With r2SCAN molecular dynamics, we obtain for a PKA on the Sb sublattice of diantimony tritelluride (tetradymite structure, primary knock-on atom coordinated by 6 Te, 140-atom simulation cell at 0 K with the r2SCAN+rVV10 lattice, Miller-Bravais recoil direction [-1 0.13 0.87 0.07], 18° from the nearest bond direction, straight-line path passing 0.9 Å from the Te atom 2.8 Å ahead) a peak kinetic energy of the most energetic secondary recoil for a primary recoil of 6.91 eV of 4.2 eV, a peak kinetic energy of the most energetic secondary recoil for a primary recoil of 9.95 eV of 6.3 eV, a peak kinetic energy of the most energetic secondary recoil for a primary recoil of 11.9 eV of 7.6 eV, a peak kinetic energy of the most energetic secondary recoil for a primary recoil of 14.3 eV of 9.2 eV, a peak kinetic energy of the most energetic secondary recoil for a primary recoil of 17.2 eV of 11.1 eV and a peak kinetic energy of the most energetic secondary recoil for a primary recoil of 20.6 eV of 13.2 eV.
Calculations on the protonolysis reaction TaBr4I(g) + HI(g) → TaBr3I2(g) + HBr(g) with transition-state theory with Eckart tunneling on ωB97M-V//ωB97X-D3(BJ) (remark: this method missed its lab check on rates) yield a decadic logarithm of the fraction of reactive collisions in the infinite-pressure limit at 100 °C of -8.7, a decadic logarithm of the fraction of reactive collisions in the infinite-pressure limit at 200 °C of -7.8, a decadic logarithm of the fraction of reactive collisions in the infinite-pressure limit at 300 °C of -7.2 and a decadic logarithm of the fraction of reactive collisions in the infinite-pressure limit at 400 °C of -6.8.
With GGA-PBEsol, we obtain for cleavage along a (0001) plane doped with Ca at Co sites in cobalt metal (P63/mmc) (calcium sheet concentration 4.78/nm², equivalent to 1 in every 4 primitive planar cells, neutral supercell, split at an interlayer distance of 1.98 Å) (remark: this method missed its lab check) a change in relaxed ideal work of fracture per Ca atom (energy at the new surface minus that in the bulk, negative if embrittling) of -3.96 eV and a relative change in relaxed W_sep vs. the pure crystal of -59.8 %.
With ωB97M-V/SMD//B3LYP-D4, we obtain for the first transition state in the aqueous cleavage of the Ge-O bond of GeF3-OSi(OH)3 (a cluster model of a silicate of Ge) by acid hydrolysis with H3O⁺ (3 further explicit waters, etchant at 1 mol/L, associative path; at this point: Ge-O forms and H transfer) a Ge–O(leaving group) Wiberg bond index of 0.80, an IAO charge on the central Ge atom of 1.97 e, a charge of the departing O atom in the intrinsic atomic orbital basis of -0.96 e and a Wiberg bond order (WBO) of the forming germanium–oxygen bond of 0.18.
Calculations on the etch step *ReF4 + *F → ReF5(g) (the Re is an adatom, and takes F from the terrace) on Re(0001) with a terrace F coverage of 8.6 nm⁻² (1.05 nm² slab cell) with r2SCAN+rVV10 (remark: the reference surface relaxed to a lower form; the surface rearranged as it relaxed) yield a Re-F separation at the saddle point (bond formed in the reaction) of 2.53 Å, a r‡(Re-F), shorter of two cleaved bonds of 2.94 Å, a Re–F distance at the saddle point, longer of two bonds broken by the reaction of 3.59 Å and a lower bound on the imaginary frequency of the transition state of 117 cm⁻¹.
With r²SCAN, we obtain for cleavage along the (11-20) plane of Ni2Al3 (P-3m1) (Ni2Al3-type, both surfaces terminated by Ni and Al, cut at an interlayer spacing of 2.00 Å) a bonds cut per unit area of the cleavage plane of 47.5 per nm² and a longitudinal elastic constant normal to the plane of 273 GPa.
With r²SCAN, we obtain for a potassium dopant on a copper site in copper dialuminide (I4/mcm) a K site moment, m(K) of 0 μ_B, a defect relaxation volume of 32.6 Å^3, a nearest K–Cu separation of 2.61 Å and a nearest K–Al separation of 2.72 Å.
Calculations on the reaction Ga(CH3)2* + H* → GaCH3* + CH4(g) (elimination from an adsorbed fragment; the group's CH3 leaves with the other site's H) at two bonded surface atoms (In-H and N-Ga(CH3)2) on otherwise adsorbate-free InN(10-10) surface (in-plane supercell area 1.61 nm²) with transition-state theory on r2SCAN+rVV10 (remark: not checked against measurements; a carrier lies partly on the slab's underside; the surface rearranged as it relaxed) yield a lg(k/s⁻¹) at 400 °C of -0.1, a lg(k/s⁻¹) at 550 °C of 2.3 and a lg(k/s⁻¹) at 700 °C of 3.9.
Calculations on the aluminum–fluorine complex (Al(Ga)–F(i)) in wurtzite gallium mononitride (charge 0, spin 1/2, about Cs symmetry, nucleus: Ga with 4 N at 1.96 to 1.97 Å, 2.56 Å from the atom with the most spin) with HSE (remark: this charge is never the stable one) yield an e²qQ/h for ⁶⁹Ga of 4.17 MHz, an asymmetry parameter η of 0.72, a Voronoi spin population of the atom of 0.000 electrons, an integrated s spin density inside the atomic PAW sphere of -0.003 electrons, an atomic p spin population ρp (PAW sphere) of -0.006 electrons and a d-projected spin magnetization within the atom's PAW sphere of 0.005 electrons.
With r2SCAN on HSE06 geometries, we obtain for the magnesium–silicon complex (Mg(Hf)–Si(Hf)) in polar orthorhombic hafnium(IV) oxide (Pca21) (charge -1, spin 1/2, about C1 symmetry, nucleus: Hf with 7 O at 2.05 to 2.32 Å, 3.45 Å from the atom with the most spin) (remark: this charge is never the stable one; the electron may be partly the host's own; the isotropic part lacks core polarization) a Hf-177 isotropic HFCC of -6.64 MHz and a ¹⁷⁷Hf anisotropic hyperfine parameter b (A∥ = a + 2b) of 0.15 MHz.
Calculations on BH2N(C(CH3)(NCH3))(CH3) adsorbed on Rh(111) with detailed balance with unit sticking on rev-vdW-DF2 (remark: this method missed its lab check on binding energies; a lower, chelated state may have been missed) yield a log10(kd/s⁻¹) for desorption at 400 °C of -1.8.
With r2SCAN with HSE06 band edges, we obtain for a palladium dopant on a magnesium site in ordered Mg0.125Zn0.875Se (F-43m) (alloy with ordered site occupancies) a most positive stable charge of 1 e and a lowest stable defect charge state of -1 e.